First-principles data

K substituting for Ba in BaCaNi2Si2 (space group P4mm) (1 in 4) was studied in HSE06, where its D(E) averaged from about 0.4 eV below to about 0.4 eV above E<sub>F</sub> equals 0.510 states/eV per atom.

Within optB88-vdW, a neutral missing zirconium atom (VZr) in tetragonal MgZr<sub>2</sub>Al (space group #123) (supercell of 36 atoms) is found to have a D(E) averaged from about 0.4 eV below to about 0.4 eV above E<sub>F</sub> of 0.789 states/eV per atom.

orthorhombic Cu<sub>8</sub>Au (space group #71) was studied in BEEF-vdW, where its D(E) averaged from about 0.4 eV below to about 0.4 eV above E<sub>F</sub> equals 0.283 states/eV per atom.

tetragonal MnFeAl<sub>4</sub> (space group #123) was studied in MS-B86bl, where its D(E) averaged from about 0.4 eV below to about 0.4 eV above E<sub>F</sub> equals 0.262 states/eV per atom, its DOS spin polarization near E<sub>F</sub> equals -70.42 % and its largest atomic spin magnetic moment equals 1.126 μB.

Iridium on the rhodium site (IrRh) (12-fold site) in monoclinic Rh<sub>3</sub>CuGa<sub>4</sub> (space group #12) (1 out of 12) was studied in r²SCAN, where its D(E) averaged from about 0.4 eV below to about 0.4 eV above E<sub>F</sub> equals 0.288 states/eV per atom.

A neutral Ru vacancy (site 4 of 4) in Ti3Ru8Al5 (space group I4mm) (32-atom cell) was studied in r2SCAN+rVV10, where its D(E) averaged from about 0.4 eV below to about 0.4 eV above E<sub>F</sub> equals 0.576 states/eV per atom.

A neutral Nb vacancy (next to 4 S and 2 Se) in NbMoS2Se2 (space group Imm2) (24-atom cell) was studied in r2SCAN+rVV10, where its D(E) averaged from about 0.4 eV below to about 0.4 eV above E<sub>F</sub> equals 0.269 states/eV per atom.

Zinc on the nickel site (ZnNi) in L21 ScNi<sub>2</sub>Al (1 out of 16) was studied in HSE06, where its D(E) averaged from about 0.4 eV below to about 0.4 eV above E<sub>F</sub> equals 0.421 states/eV per atom.